Computed values

Hf2Ni2Ga (space group P4/mbm) was studied in hybrid DFT (HSE06) (remark: doubtful: it includes the strain energy of another functional's geometry), where its formation energy equals -0.58 eV/atom. Within DFT (PBEsol), Ga4NbVP2O16 (space group I-4) is found to have a formation energy of -2.22 eV/atom.